First-principles data

When Co5Al4Ge in P4/mmm is calculated with PBEsol, the enthalpy of formation is -0.52 eV/atom.

We ran vdW-DF3-opt1 on ordered Mg0.25Zn0.75S0.5Se0.25Te0.25 in Pm and found that its enthalpy of formation is -0.79 eV/atom.

When SrPbS2 in P4/mmm is calculated with LDA, the enthalpy of formation is -1.49 eV/atom.

When CdB2SiO6 in R-3 is calculated with RPA@r2SCAN, the enthalpy of formation is -2.48 eV/atom.

We ran r2SCAN on AgCr2BiCl8 in I422 (remark: not the ground state) and found that its enthalpy of formation is -1.14 eV/atom.

When SrIr2O6 in P-31m is calculated with BLYP (remark: doubtful: it includes the strain energy of another functional's geometry), the enthalpy of formation is -1.37 eV/atom.

When SrLaAg2P2 in P-3m1 is calculated with PET-MAD-S 1.6 (machine-learned potential), the enthalpy of formation is -0.90 eV/atom.

We ran LDA on Ga7P3Bi2Sb2 in R3m (remark: doubtful: it includes the strain energy of another functional's geometry) and found that its enthalpy of formation is -0.12 eV/atom.

When KTlPb2Br6 in R3 is calculated with rev-vdW-DF2, the enthalpy of formation is -1.30 eV/atom.

We ran SG4 on Sr4ZnIn in P4/mmm and found that its enthalpy of formation is -0.19 eV/atom.

We ran r2SCAN+SOC on ordered In0.25Ga0.25Al0.5N in Pmm2 and found that its enthalpy of formation is -0.95 eV/atom.

We ran AM05 on SnNbGe2 in Pmc21 and found that its enthalpy of formation is -0.06 eV/atom.

When Ta4BN in I-4m2 is calculated with SevenNet-l3i5 (machine-learned potential), the enthalpy of formation is -0.54 eV/atom.

When Cu2Ag2Zn in I4/mmm is calculated with r2SCAN, the enthalpy of formation is 0.01 eV/atom.

When Rh2NiAl in P4/mmm is calculated with MACE-MPA-0 (machine-learned potential), the enthalpy of formation is -0.52 eV/atom.

When Al2Te2BrI in Cm is calculated with optPBE-vdW, the enthalpy of formation is -0.84 eV/atom.

We ran LDA on Mg3SnTe4 in P4/mmm (remark: doubtful: it includes the strain energy of another functional's geometry) and found that its enthalpy of formation is -0.67 eV/atom.

When CoNiAg4 in P4/mmm is calculated with BLYP (remark: doubtful: it includes the strain energy of another functional's geometry), the enthalpy of formation is 0.30 eV/atom.

When Sn2Pb5Si in R3m is calculated with r2SCAN, the enthalpy of formation is 0.23 eV/atom.

When ordered In0.25Ga0.25Al0.5Sb in P3m1 is calculated with SCAN+rVV10 (remark: doubtful: the cell isn't fully relaxed), the enthalpy of formation is -0.14 eV/atom.

When Li5H4F in R-3m is calculated with r2SCAN, the enthalpy of formation is -1.00 eV/atom.

When RbMgScCl6 in P312 is calculated with AM05 (remark: doubtful: it includes the strain energy of another functional's geometry), the enthalpy of formation is -2.01 eV/atom.

When RbCdAlBr6 in P312 is calculated with PBEsol, the enthalpy of formation is -1.31 eV/atom.

We ran HSE06 on HfZr2O in Cmmm and found that its enthalpy of formation is -1.43 eV/atom.